La4Cu4O4SeS3 (P4mm), (111) surface; r2SCAN; surface energy: 0.8 J/m²
Ba2 Ir1 Pd1 (P-3m1), (10-10)-oriented surface; r2SCAN; surface energy: 0.5 J/m²
O6 Pt2 Rh1 (P42/mnm), (101)-oriented surface; r2SCAN; surface energy: 1.9 J/m²
MgAl2Te4 (I-4), (101) surface; r2SCAN+rVV10 (remark: may be polar); surface energy: 0.5 J/m²
Li24MgZn7P4 (P3m1), (0001) surface; r2SCAN; surface energy: 0.6 J/m²
Al7 In5 S18 (P1), (-111)-oriented surface; r2SCAN; surface energy: 0.5 J/m²
CsAuIn2S4 (P-3m1), (01-11) surface; r2SCAN+rVV10; surface energy: 0.3 J/m²
Al7 Ti8 W17 (Fm-3m), (211)-oriented surface; r2SCAN; surface energy: 2.8 J/m²